First-principles data

α-cristobalite SiO2(101) surface with 4.9 single silanols/nm², etch step (*O)2SnF2 + HF(g) + H2O(g) → (*O)SnF3···*OH + H2O(g) (HF adding across the Sn-O back bond, with H2O as the proton's relay; once the site has reacted with 1 HF; Sn in place of the reacting Si atom; the site also has a dative bond to *OH), simulation box with 1.63 nm² in-plane area / rev-vdW-DF2//r2SCAN+rVV10 (remark: not checked against measurements; a lower adsorbed state, with the proton already passed, may exist) / ΔE_ads of the co-adsorbed reactant pair (negative if favorable) -1.34 eV